First-principles data

A nanosheet of SnGeHf2O6 was studied in SCAN, where its orientationally averaged effective hole mass (harmonic average) equals 1.475 m₀.